Computed values

Formula; Space group; Case; Theory; Remark; Result
a-InGaZnO4 (cooling rate 270 K/ps); -; "Ga atom (bonded to 4 O; 3.08 Å from the defect) at interstitial H (charge -1; as H on metal; nearest metals Ga at 1.7 Å, Zn at 1.8 Å, Zn at 2.6 Å, In at 3.0 Å and Ga at 3.1 Å)"; LAK on r2SCAN geometries; "such values missed their lab check; a learned potential made the glass; usually not the lowest form at this charge"; ⁷¹Ga quadrupolar coupling constant C_Q 14.7 MHz
elementary step cyclo[CH(SiCl3)CHCHCHCH]* → C5H5* + SiCl3* on hexagonal MoSi2(10-11) (Si termination); -; -; optB88-vdW//rev-vdW-DF2; not checked against measurements; reaction energy with each species adsorbed separately 0.28 eV
gas-phase electron–InCl2(AsH3) collision process yielding the InCl(AsH3)⁺ fragment ion, a neutral Cl atom and 2 free electrons; -; -; ωB97M-V//ωB97X-D3(BJ); not checked against measurements; 0 K thermochemical limit for the reaction 10.44 eV
gas-phase reaction PH2(iBu) → PH + isobutane; -; -; ωB97M(2)//PBE0-D3(BJ); "not checked against measurements; the program warned about an electronic state; the products need a change of spin"; ΔH^‡(298 K), single step 257.1 kJ mol⁻¹
monoclinic ZrO2; P21/c; Cu on Zr's site, charge -3, atom: Zr with 7 O at 1.95 to 2.32 Å, 4.1 Å from the defect; r2SCAN ΔSCF; such values missed their lab check, which had only other elements; Zr 3d BE shift due to initial-state effects, relative to the perfect lattice -0.80 eV
the gas-phase dissociative electron attachment e⁻ + Si(OH)2(OEt)2 → Si(OH)(OEt)2 + OH⁻; -; -; r2SCAN-D4//ωB97X-D3(BJ); not checked against measurements; 0 K thermochemical limit for the reaction 4.01 eV
GaN(10-10) surface without adsorbates; -; reaction AlCH3(g) → AlCH3* (adsorption of a growth species), surface supercell of 1.32 nm²; ωB97M-V//r2SCAN+rVV10; not checked against measurements; adsorption energy (negative values indicate binding) -3.12 eV
fluorinated β-Ga2O3 (010) surface with an F coverage of 11.6 nm⁻²; -; reaction GaBr* + 2 F* → Ga vacancy + GaF2Br(g) at a top Ga atom (originally bonded to 3 F and 2 O), cell area 1.37 nm²; ωB97M-V//r2SCAN+rVV10; "not checked against measurements; the surface is metastable, as it has a lower form"; etch product desorption energy 4.91 eV
amorphous SiO2 with 4.1 OH per nm²; -; reaction Mo(cht)(CO)3 → Mo(cht)(CO)2* + CO (Mo(cht)(CO)3 = tricarbonyl(cycloheptatriene)molybdenum), 1.45 nm² cell, gas at 10 Pa; transition-state theory on ωB97M-V//r2SCAN+rVV10; "r2SCAN+rVV10 missed its lab check on sticking probabilities; one patch of a glass that a learned potential made; the slab has a lower form"; "log10(net TOF / s⁻¹) at 150 °C, without competing reactions -6.1; log10(net TOF / s⁻¹) at 250 °C, without competing reactions -5.2; log10(net TOF / s⁻¹) at 350 °C, without competing reactions -4.5; log10(net TOF / s⁻¹) at 450 °C, without competing reactions -4.0"
the transition state in the aqueous oxidation of the Ge-H bond of Ge(SiH3)3-H (a cluster model of SiGe) by H2O2; -; "3 further explicit waters, etchant at 1 mol/L, one-step oxidation; at this point: Ge-O forms, H-O forms, Ge-H breaks, O-O breaks and 4 H transfers"; B3LYP-D4/C-PCM; -; "length of the Ge–H bond to the leaving group 1.676 Å; imaginary-mode frequency νi (magnitude) 846 cm⁻¹; interatomic distance r(Ge-O) for the developing bond 2.949 Å; bond angle between the attacking and departing groups 8 °"
the gas-phase dissociative electron attachment e⁻ + Hhfac → CF3C(O)CHC(CF2)OH + F⁻; -; parent molecule: hexafluoroacetylacetone (enol); B2GP-PLYP-D3(BJ)//ωB97X-D3(BJ); not checked against measurements; 0 K thermochemical limit for the reaction 1.46 eV
In-Ga-Zn oxide (amorphous, 2:2:1 metal atomic ratio); -; O atom (bonded to 1 In, 1 Ga and 2 Zn at 1.91 to 2.29 Å), quenched sample no. 4, free of defects; DFT (r2SCAN); "such values missed their lab check; a learned potential made the glass"; "¹⁷O C_Q -3.51 MHz; asymmetry parameter η of the electric field gradient tensor 0.18"
bare Ru(0001) surface; -; "reaction Hf(NMe2)4 → Hf(NMe2)3* + NMe2* (Hf(NMe2)4 = tetrakis(dimethylamido)hafnium) at a full inhibitor layer of 1-hexyne (bound by BuCCH → C6H9* + ½ H2; 6.3 per nm²), less one molecule per cell,, supercell area of 1.57 nm²"; rev-vdW-DF2//r2SCAN+rVV10; "not checked against measurements; from a constrained structure, not a true saddle"; "transition-state energy referenced to the reactants at infinite separation 5.73 eV; reaction barrier from the adsorbed state 6.24 eV; change in transition-state energy due to the inhibitor (inhibited − uninhibited, most favorable site on each) 8.29 eV"
rutile-type TiO2–GeO2 superlattice with (100) interfaces; -; 5/1 cation-plane stacking, zero stress, P2/m symmetry; r2SCAN+rVV10; not checked against measurements; "effective coordination number of Ge 6; maximum Ge displacement from the ideal position 0.00 Å; maximum O displacement from the ideal position 0.08 Å"
GaN(10-10) surface without adsorbates; -; reaction Zn (adatom) + Ga (top layer) → Zn (top layer) + Ga (adatom) (incorporation of an adatom), surface supercell of 1.32 nm²; r2SCAN+rVV10; not checked against measurements; E_inc (negative = favorable) -0.11 eV
HfO2; Pca21; point defect F_i; DD-RSH-CAM; -; "dNN(F–Hf) at q = +1 2.05 Å; dNN(F–Hf) at q = -1 2.15 Å"
WH3 + H⁺ + 2e⁻ channel in the electron ionization of gas-phase WH4; -; -; ωB97M-V//ωB97X-D3(BJ); not checked against measurements; 0 K thermochemical limit for the reaction 16.40 eV
anatase TiO2 co-doped with 1 Ba substituting for Ti and 2 interstitial H per 16 formula units; -; lowest-energy config. found, stress σ = 0, s.g. C2, ideal anatase axes a ≤ b; DFT-PBEsol; not checked against measurements; "lattice parameter a 3.756 Å; lattice parameter b 3.756 Å; c-axis lattice constant 10.233 Å; formula-unit volume 36.10 Å^3; largest absolute difference between a cell angle and 90° 0.1 °"
intermediate in the gas-phase ligand-exchange reaction NbBr5 + AlI3 → NbBr4I + AlBrI2; -; singlet state, old and new bonds both present; PW6B95-D3(BJ)//ωB97X-D3(BJ); not checked against measurements; relative enthalpy at 298 K (vs. separated reactants) -98.4 kJ mol⁻¹
sinoite (Si2N2O); -; point defect V_O, spin state with total moment 0 μB for defect charge +2 and 1 μB for defect charge +1; HISS; "one charge is never the lowest (negative U); such values missed their lab check"; "reorganisation energy λ for q = +2, starting at the q = +1 equilibrium geometry 2.18 eV; Huang–Rhys factor for lattice relaxation after the charge-state change +1 → +2, evaluated in charge state +2 69; energy of the effective phonon mode at charge +2, 1D configuration coordinate for the +2/+1 transition 29 meV; reorganisation energy λ for q = +1, starting at the q = +2 equilibrium geometry 2.35 eV; Huang–Rhys factor for lattice relaxation after the charge-state change +2 → +1, evaluated in charge state +1 62; energy of the effective phonon mode at charge +1, 1D configuration coordinate for the +2/+1 transition 35 meV"
bare Co(0001); -; reaction Ta(NMe2)5 → Ta(NMe2)4* + NMe2* (Ta(NMe2)5 = pentakis(dimethylamido)tantalum), 0.84 nm² cell, gas at 10 Pa; transition-state theory on r2SCAN+rVV10; "this method missed its lab check on sticking probabilities; crowded by its periodic images; with estimated vibrations"; "log₁₀ of the Arrhenius prefactor for the surface reaction starting from the adsorbed state, in s⁻¹, at 250 °C 8.9; log10 of the rate constant from the adsorbed state in s⁻¹ at 250 °C 3.6"
addition reaction RuO4 + NH3 → RuO2(NH2O)(OH) in the gas phase; -; -; transition-state theory with Eckart tunneling on CCSD(T)//ωB97X-D3(BJ); "not checked against measurements; a large T1 diagnostic; part of the path wasn't followed, so the barrier may be higher; may be far slower at low pressure; its basis overbinds saddles with such heavy atoms, so the barrier is probably too low"; "log₁₀[k∞(100 °C)/(cm³ molec⁻¹ s⁻¹)] -26.7; log₁₀[k∞(200 °C)/(cm³ molec⁻¹ s⁻¹)] -23.8; log₁₀[k∞(300 °C)/(cm³ molec⁻¹ s⁻¹)] -21.8; log₁₀[k∞(400 °C)/(cm³ molec⁻¹ s⁻¹)] -20.4"
F replacing O in the TiN(001)/m-HfO2(010)/TiN(001) MIM stack; -; 4.4 angstrom from the electrode's outer atomic plane at interface no. 1, inside monoclinic HfO2, bonding partners 3 Hf, 9.4×10¹³ per square centimetre; DFT (r2SCAN); "one site in one model; includes another atom's leaving its site"; "Bader electrons gained by the electrode from the defect 0.52; Bader charge on F -0.81 e; d_min of the F atom (bond to Hf) 2.18 Å"
single gas-phase pair of neutral N and Cd atoms; -; lowest-lying state found, classical elastic scattering, repulsive part of the interaction, vs. relative kinetic energy; scalar-relativistic LDA; not checked against measurements; "momentum-transfer cross section at 100 eV 2.70 Å²; momentum-transfer cross section at 300 eV 1.58 Å²; momentum-transfer cross section at 1000 eV 0.796 Å²; momentum-transfer cross section at 3000 eV 0.356 Å²"
Mo65O35 (amorphous); -; melt-and-quench method; r2SCAN on PBEsol geometries; a learned potential made the glass; density of states at the Fermi level 0.50 states/(eV atom)
otherwise H-covered (11-20) surface of 4H-SiC; -; "reaction SiF4(g) → SiF3* + F* (dissociative adsorption; SiF3 goes to the C atom and F to the Si atom) at two bonded surface atoms (bare Si and bare C), surface supercell of 1.07 nm²"; transition-state theory on RPBE//r2SCAN+rVV10; r2SCAN+rVV10 missed its lab check on barriers; "log10 of the reaction rate per free site in s⁻¹ from the gas at 1 Torr and 1100 °C -0.3; log10 of the reaction rate per free site in s⁻¹ from the gas at 1 Torr and 1350 °C 0.2; log10 of the reaction rate per free site in s⁻¹ from the gas at 1 Torr and 1600 °C 0.5"
Ge(GeH3)(SiH3)(OH)-GeH3 + H2O2 reaction in water (Ge-Ge bond oxidation, SiGe cluster model); -; stepwise oxidation mechanism, 3 additional explicit waters, etchant concentration 1 mol/L; LC-ωPBE-D3(BJ)/SMD//B3LYP-D4; "this method missed its lab check; in ωB97M-V/SMD it lies below a neighboring minimum, so is no barrier from that side"; free energy of TS1 with respect to the isolated reactants at 25 °C (Ge–O formation with 3 H transfers) 109.1 kJ mol⁻¹
LaFe4P12; Im-3; r2SCAN lattice parameters and atomic positions; LAK + Boltzmann transport with a constant mean free path; the same calculation in r2SCAN missed its lab check; low-field ordinary Hall constant at 295 K (positive if hole-like) 8.72 ×10⁻¹⁰ m³/C
gaseous PClBr2; -; name: dibromochlorophosphine; r2SCAN-D4//ωB97X-D3(BJ); this method's mean absolute error is over its lab check's limit; vertical ionization potential 9.75 eV
HfCl4 adsorbed on fluorinated bixbyite In2O3(111) with 3.4 bridging F per nm²; -; molecular adsorption, coverage 0.56 nm⁻²; RPBE-D3//r2SCAN+rVV10; "not checked against measurements; a bond of the surface opens"; adsorption energy, negative when adsorption is favourable -1.79 eV
strained Si0.5Ge0.5(001)-(2×1):H, lattice-matched in plane to Si (strain −2.0%); -; "reaction Si2H6(g) + H* → SiH3* + SiH4(g) (exchange with a surface group; the molecule's Si atom gives one of its own H atoms to the leaving group, and takes the surface's) at a surface Si atom, surface supercell of 2.36 nm²"; transition-state theory on HSE06-D3(BJ)//r2SCAN+rVV10; "not checked against measurements; one random arrangement of the alloy"; "common logarithm of the rate constant in s⁻¹ for the adsorbed reactant to cross the barrier at 800 °C 4.0; common logarithm of the rate constant in s⁻¹ for the adsorbed reactant to cross the barrier at 1000 °C 5.4"
AlCl3 adsorption on fluorinated rutile-phase GeO2(110) (5.6 F_t and 5.6 F_br per nm²); -; molecular adsorption, coverage 0.93 nm⁻²; r2SCAN+rVV10; "not checked against measurements; the gap nearly closes, so it's sensitive to the cell and method; depends on the slab's thickness; at best metastable, as a reacted form is lower in r2SCAN+rVV10"; Ead referenced to 0.5 Al2Cl6 -0.26 eV